Formula  Symmetry  System  Method  Remark  Result
Ti₄AgAl₅  P4/mmm  [001] axis strained by +2.4%, remaining dimensions unchanged  LDA+SOC  -  electronic density of states near the Fermi level (within about 0.2 eV) 0.780 states/eV per atom
Fe₅Si  P3̄m1  -  mBEEF  -  electronic density of states near the Fermi level (within about 0.2 eV) 0.701 states/eV per atom; spin polarization near EF -43.45 %; highest spin magnetic moment among all atomic sites 2.623 μ_B
FeNi₃S₄  P4̄3m  -  MGGAC  doubtful  electronic density of states near the Fermi level (within about 0.2 eV) 0.472 states/eV per atom; highest spin magnetic moment among all atomic sites 2.431 μ_B
NbAg₃  P4/nmm  -0.5% [001] uniaxial strain  r2SCAN  -  electronic density of states near the Fermi level (within about 0.2 eV) 0.426 states/eV per atom; strain energy Es 0.168 meV per atom; tension-positive uniaxial stress -0.524 GPa
CuInSn₂O₆  R3  -3% [0001] uniaxial strain  r2SCAN  -  electronic density of states near the Fermi level (within about 0.2 eV) 0.758 states/eV per atom; strain energy Es 4.609 meV per atom; tension-positive uniaxial stress -3.628 GPa
CoNiW₂P₄  P3̄m1  -  LDA  -  electronic density of states near the Fermi level (within about 0.2 eV) 0.331 states/eV per atom
La₂Mo₂Al₂C  C2/m  same cell size and shape as La₂Fe₂Al₂C  MS0  -  electronic density of states near the Fermi level (within about 0.2 eV) 0.821 states/eV per atom
Pd6CoAl2  Fmmm  -  r2SCAN+rVV10  -  electronic density of states near the Fermi level (within about 0.2 eV) 0.707 states/eV per atom; spin polarization near EF -58.14 %; highest spin magnetic moment among all atomic sites 2.158 μ_B
NiGaSe₂  P4̄m2  6 GPa  r2SCAN  -  electronic density of states near the Fermi level (within about 0.2 eV) 0.615 states/eV per atom; average Fermi velocity 3.148 10⁵ m/s
Mo₂TaNbAs₆  Cm  3 GPa  r2SCAN  -  electronic density of states near the Fermi level (within about 0.2 eV) 0.423 states/eV per atom
Ti₃Sb  Cmcm  -  WC  -  electronic density of states near the Fermi level (within about 0.2 eV) 1.156 states/eV per atom
Ti2MoSe2Te4  P3m1  on the lattice of Ta2MoSe2Te4  LDA  -  electronic density of states near the Fermi level (within about 0.2 eV) 0.452 states/eV per atom